Computed values

Formula; Case; Method; Remark; ²⁷Al isotropic hyperfine coupling constant [MHz]; Axial hyperfine coupling constant b of ²⁷Al with A∥ = a + 2b [MHz]
corundum (alumina); P at the O position (P_O), charge 0, spin 1/2, about C2 symmetry, nucleus: Al with 5 O at 1.79 to 2.14 Å and 1 P at 2.24 Å, 2.24 Å from the atom with the most spin, mean of 2 alike; PBEsol on HSE06 geometries; the isotropic part lacks core polarization; 58.6; 5.91
aluminum nitride; Ge at the N position (Ge_N), charge +2, spin 3/2, about C3v symmetry, nucleus: Al with 4 N at 1.85 to 1.94 Å and 1 Al at 2.61 Å, 4.63 Å from the atom with the most spin, mean of 3 alike; DD-PBE0 on HSE06 geometries; the isotropic part lacks core polarization; 3.85; 0.77